According to HSE06 hybrid DFT, a regular Si–Si bond with a single additional H atom, near the SiO2/Si-strained Si0.75Ge0.25(001) interface (1.6 Å from interface 1 on the Si0.75Ge0.25 side) (remark: one site in one model; its depth differs with its charge; this method missed its lab check) has an isotropic part of the 73Ge hyperfine tensor at the atom with the largest spin, charge state 0 of -138.9 MHz.

According to HSE06 hybrid DFT, an O vacancy with added H and F near the interface of GeO2 on Ge(001) (z = 0.4 Å into amorphous GeO2, with z = 0 at interface 1) (remark: one site in one model; this method missed its lab check) has an isotropic part of the 73Ge hyperfine tensor at the atom with the largest spin, charge state +1 of -221.6 MHz.